hybrid DFT (HSE06) gives K2BeZnP2 (space group Pmmn) a calculated energy band gap of 1.6 eV.
hybrid DFT (HSE06) gives CaGa2Br4 (space group Cmmm, no. 65) a calculated energy band gap of 2.4 eV.
DD-RSH-CAM predicts that RbSmSe2 (space group R-3m, no. 166) (remark: 4f levels left out) has a calculated energy band gap of 3.3 eV.
In experiments on Mg3N2 (anti-bixbyite, Ia-3), the band gap is 2.8 eV. DFT (r2SCAN) gives anti-La2O3-type trimagnesium dinitride a calculated energy band gap of 2.3 eV.
r2SCAN+rVV10 predicts that Y3Sn5Bi2 (space group Cmmm, no. 65) has a calculated energy band gap of 0.0 eV.
r2SCAN+rVV10 predicts that NaAgO (space group I4/mmm) has a calculated energy band gap of 1.6 eV.
hybrid DFT (HSE06) gives magnesium carbodiimide (MgCN2) (space group P63/mmc, no. 194) a calculated energy band gap of 5.0 eV.
an optimally tuned hybrid predicts that sodium azide (NaN3) (space group Pmmn, no. 59) has a calculated energy band gap of 8.0 eV.
DFT (r2SCAN) gives KInCl4 (space group Pnma, no. 62) (NSP calculation) a calculated energy band gap of 4.3 eV.
DFT (r2SCAN) predicts that ordered PtHg0.5Cd0.5 (space group P4/mmm, no. 123) has a calculated energy band gap of 0.0 eV.
hybrid DFT (HSE06) gives NaNbN2 (space group Cm) a calculated energy band gap of 2.4 eV.
hybrid DFT (HSE06) predicts that CaHg2Cl6 (space group C2/m, no. 12) has a calculated energy band gap of 4.1 eV.
GW (G0W0 from r2SCAN) predicts that ordered In0.2Al0.8Sb (space group Imm2, no. 44) has a calculated energy band gap of 1.7 eV.
DFT (PBEsol) predicts that NaSrHg2 (space group Fm-3m, no. 225) has a calculated energy band gap of 0.0 eV.
DFT (r2SCAN) gives LaPtN (space group P4/mmm) a calculated energy band gap of 0.0 eV.
r2SCANh gives La3TlC (space group Pm-3m, no. 221) a calculated energy band gap of 0.0 eV.
r2SCAN+rVV10 gives Te7O12F4 (space group P1) a calculated energy band gap of 3.6 eV.
r2SCAN+rVV10 gives KTlO2 (space group R-3m) a calculated energy band gap of 1.3 eV.
hybrid DFT (HSE06) gives AcBr2F (space group P63/mmc, no. 194) a calculated energy band gap of 5.3 eV.
hybrid DFT (HSE06) predicts that Na2BiCuBr6 (space group R3, no. 146) has a calculated energy band gap of 3.5 eV.
hybrid DFT (HSE06) gives Ba3TaCuAs4 (space group P212121, no. 19) a calculated energy band gap of 1.1 eV.
DD-r2SCANH with spin-orbit coupling gives NaPbF3 (space group P63, no. 173) a calculated energy band gap of 7.4 eV.
DFT (PBEsol) gives YMgCdIn (space group F-43m, no. 216) a calculated energy band gap of 0.0 eV.
hybrid DFT (HSE06) gives K4Li3Be3(BF4)F12 (space group Cc, no. 9) a calculated energy band gap of 9.1 eV.
G0W0 with spin-orbit coupling predicts that Te2SO7 (space group Pmn21, no. 31) has a calculated energy band gap of 5.6 eV.
Experimentally, K0.5Bi0.5TiO3 (alloy, P4mm) has an optical gap of 3.01 eV (ceramic, direct, UV-visible). hybrid DFT (HSE06) gives KBiTi2O6 (space group I4mm, no. 107) a calculated energy band gap of 4.1 eV.
DFT (r2SCAN) gives LaIrSn (space group P-62m, no. 189) a calculated energy band gap of 0.0 eV.
r2SCAN+rVV10 gives In2Sn17 (space group C2) a calculated energy band gap of 0.5 eV.
DFT (r2SCAN) gives MgRuAs (space group P4/nmm) a calculated energy band gap of 0.0 eV.
DFT (r2SCAN) gives LiBH4 (space group F-43m) a calculated energy band gap of 6.8 eV.
hybrid DFT (HSE06) gives ordered CaHf0.5Ti0.5O3 (space group R3, no. 146) a calculated energy band gap of 5.0 eV.
hybrid DFT (HSE06) gives ordered Cs0.2Li0.8Cl (space group Amm2, no. 38) a calculated energy band gap of 6.8 eV.